Simulation summary

Compound & Symmetry & Functional & net spin moment [Bohr magnetons per atom] \\
\hline
monoclinic CrMn2Cl6 & C2/m & B1WC & 1.6 \\